{"compound": "(100)-oriented monoclinic Mo1 Ta3 W1 surface", "space_group": "#12", "system": "13.1 Å thick", "method": "DFT-PBEsol", "work function φ [eV]": 4.0}
{"compound": "(100)-oriented orthorhombic Ca1 La2 Ni2 surface", "space_group": "#65", "system": "4.1 Å thick", "method": "HISS", "work function φ [eV]": 2.1}
{"compound": "Nb2Pt", "system": "(101) film, about 12 Å thick, with Ta for the outermost Nb", "method": "DFT-HSE06", "work function φ [eV]": 4.5}
{"compound": "Fe3GeTe2", "space_group": "P63/mmc", "system": "sheet, 2 layers", "method": "r2SCAN+rVV10", "work function φ [eV]": 4.6}
{"compound": "(100)-oriented monoclinic Cu2 La3 Zn7 surface", "space_group": "#12", "system": "4.4 Å thick", "method": "DFT (LDA)", "work function φ [eV]": 3.4}
{"compound": "HfPo", "space_group": "P63/mmc", "system": "(10-10) surface, 9.6 Å film", "method": "DFT-r2SCAN", "remark": "doubtful: the cells may differ in a second way, such as a distortion that only some of them made, so their differences needn't come from the stated change", "work function φ [eV]": 3.8}
{"compound": "MgTaGe", "space_group": "P4/nmm", "system": "(001) surface, 14.0 Å film", "method": "DFT-HSE06", "work function φ [eV]": 4.1}
{"compound": "(010)-oriented monoclinic Cu2 In1 S2 Se1 surface", "space_group": "#9", "system": "17.4 Å thick", "method": "DFT (LDA)", "work function φ [eV]": 5.6}
{"compound": "Ti2Se", "space_group": "C2/m", "system": "(100) surface, 6.9 Å film", "method": "r2SCAN+SOC", "work function φ [eV]": 4.0}
{"compound": "Sn5Se5S", "space_group": "C2/m", "system": "(100) surface, 18.3 Å film", "method": "DFT (LDA)", "work function φ [eV]": 5.3}
{"compound": "Pd3 Ta1", "system": "slab model of the (10-10) surface, thickness ≈ 14 Å, indexed as {10-10} in the underlying hexagonal cell, Ni substituted for the outermost Pd", "method": "DFT-PBEsol", "work function φ [eV]": 4.9}
{"compound": "(311)-oriented gamma′-Ni3Al surface", "space_group": "#221", "system": "6.4 Å thick", "method": "DFT-r2SCAN", "remark": "doubtful", "work function φ [eV]": 4.4}